First-principles data

triclinic V12Cu5O30 [P-1, triclinic] / r2SCAN+U / volume: 11.7 Å³ per atom
TaFeGe [Pnma] / DFT-r2SCAN / volume: 14.5 Å³ per atom
trigonal W7Na3N12 [P-31m, trigonal] / DFT-r2SCAN / volume: 10.9 Å³ per atom
rhombohedral Ni10Ge3O16 [R-3m, rhombohedral] / r2SCAN+U / volume: 9.8 Å³ per atom